Task: estimate the DFT-r2SCAN result for a (010)-oriented film of AlGa<sub>2</sub>Ru<sub>3</sub> (about 13 Å thick ({110} on the underlying cubic axes), with In for the outermost Ga).
Answer: electronic density of states near the Fermi level (within about 0.2 eV) 0.929 states/eV per atom

Q: What does DFT-PBEsol give for a (100) slab of orthorhombic Ag<sub>5</sub>SrSe<sub>4</sub> [Immm] (4.2 Å film)?
A: The electronic density of states near the Fermi level (within about 0.2 eV) is 0.438 states/eV per atom.

Q: What does DFT-r2SCAN give for a (001) slab of monoclinic Pt<sub>5</sub>Ge<sub>2</sub> [C2/c] (11.1 Å film)?
A: The electronic density of states near the Fermi level (within about 0.2 eV) is 0.481 states/eV per atom.

Q: What does mTASK give for a (11-20) slab of rhombohedral ordered ScSe<sub>0.5</sub>S<sub>0.5</sub> [R3m] (5.5 Å film)?
A: The electronic density of states near the Fermi level (within about 0.2 eV) is 0.472 states/eV per atom.

Q: What does DFT-PBEsol give for the (11-20) surface of BaAgF6 [R-3m] (7.5 Å film)?
A: The electronic density of states near the Fermi level (within about 0.2 eV) is 0.347 states/eV per atom.

Q: What does r2SCAN+D3(BJ) give for tetragonal CuWTi [P4/nmm]?
A: The electronic density of states near the Fermi level (within about 0.2 eV) is 0.473 states/eV per atom.

Task: estimate the DFT-r2SCAN result for a (001) slab of orthorhombic NiWSi [Pnma] (13.9 Å film).
Answer: electronic density of states near the Fermi level (within about 0.2 eV) 0.555 states/eV per atom

Q: What does MS-B86bl give for orthorhombic NbTiHfSi<sub>6</sub> [Imm2]?
A: The electronic density of states near the Fermi level (within about 0.2 eV) is 0.540 states/eV per atom.

Task: estimate the DFT-r2SCAN result for a (100) slab of monoclinic CuAg<sub>8</sub> [C2/m] (8.7 Å film) (remark: doubtful).
Answer: electronic density of states near the Fermi level (within about 0.2 eV) 0.294 states/eV per atom

Q: What does TASK give for the (110) surface of SrMg2Y [P4/mmm] (13.9 Å film)?
A: The electronic density of states near the Fermi level (within about 0.2 eV) is 0.799 states/eV per atom.

Q: What does v2-sregTM give for a (100) slab of tetragonal TaBa<sub>2</sub>S<sub>2</sub>Se<sub>2</sub> [I4/mmm] (11.9 Å film)?
A: The electronic density of states near the Fermi level (within about 0.2 eV) is 0.449 states/eV per atom.

Q: What does DFT-PBEsol give for a (10-10) slab of rhombohedral Ni<sub>3</sub>PdSc<sub>4</sub> [R-3m] (6.5 Å film)?
A: The electronic density of states near the Fermi level (within about 0.2 eV) is 0.792 states/eV per atom.

Task: estimate the TASK result for HfZrTaS6 [Cm].
Answer: electronic density of states near the Fermi level (within about 0.2 eV) 0.283 states/eV per atom

Q: What does DFT-PBEsol give for trigonal Sn<sub>2</sub>Ag<sub>5</sub>Pd [P3m1]?
A: The electronic density of states near the Fermi level (within about 0.2 eV) is 0.329 states/eV per atom.

Q: What does DFT-PBEsol give for TiTaNbRh [F-43m]?
A: The electronic density of states near the Fermi level (within about 0.2 eV) is 0.859 states/eV per atom, the mean Fermi velocity ⟨v<sub>F</sub>⟩ is 3.081 10⁵ m/s, the G<sub>Hill</sub> is 79.15 GPa, the Hill-averaged Young's modulus is 210.4 GPa, the c<sub>11</sub> is 340.8 GPa and the c<sub>12</sub> is 137.6 GPa.

Q: What does DFT-r2SCAN give for a (0001) slab of trigonal Ni<sub>2</sub>Fe<sub>7</sub> [P-3m1] (7.3 Å film)?
A: The electronic density of states near the Fermi level (within about 0.2 eV) is 0.709 states/eV per atom, the spin polarisation in the vicinity of the Fermi level is -54.13 % and the max. atomic spin moment m<sub>s</sub> is 2.994 μB.

Q: What does optPBE-vdW give for a (100) slab of monoclinic In<sub>2</sub>Ag<sub>2</sub>AuPd<sub>2</sub> [C2/m] (9.1 Å film)?
A: The electronic density of states near the Fermi level (within about 0.2 eV) is 0.412 states/eV per atom.

Q: What does DFT-HSE06 give for a (001) slab of monoclinic Pt<sub>4</sub>Fe<sub>3</sub>Ti<sub>2</sub> [C2/m] (15.3 Å film)?
A: The electronic density of states near the Fermi level (within about 0.2 eV) is 0.379 states/eV per atom, the spin polarisation in the vicinity of the Fermi level is -3.60 % and the max. atomic spin moment m<sub>s</sub> is 3.517 μB.

Task: estimate the DFT (LDA) result for a (100) slab of orthorhombic IrFe<sub>5</sub> [Cmmm] (4.0 Å film).
Answer: electronic density of states near the Fermi level (within about 0.2 eV) 1.269 states/eV per atom, spin polarisation in the vicinity of the Fermi level -13.28 % and max. atomic spin moment m<sub>s</sub> 2.661 μB

Q: What does HSE06+D3(BJ) give for a sheet of AgP2F12 [P-1] (1 layer)?
A: The electronic density of states near the Fermi level (within about 0.2 eV) is 0.299 states/eV per atom.

Q: What does r2SCAN+SOC give for the (100) surface of Zr4IrGa [I422] (13.2 Å film)?
A: The electronic density of states near the Fermi level (within about 0.2 eV) is 0.990 states/eV per atom.

Q: What does DFT-HSE06 give for a (110) slab of tetragonal AgAuZrHf [P4mm] (9.8 Å film)?
A: The electronic density of states near the Fermi level (within about 0.2 eV) is 0.519 states/eV per atom.

Task: estimate the HISS result for a (110)-oriented film of AlCuPtMn (about 11 Å thick, with In for the outermost Al).
Answer: electronic density of states near the Fermi level (within about 0.2 eV) 0.306 states/eV per atom, spin polarisation in the vicinity of the Fermi level -15.80 % and max. atomic spin moment m<sub>s</sub> 4.439 μB

Task: estimate the HISS+SOC result for MgIrZn2 [I4/mmm].
Answer: electronic density of states near the Fermi level (within about 0.2 eV) 0.289 states/eV per atom and mean Fermi velocity ⟨v<sub>F</sub>⟩ 8.099 10⁵ m/s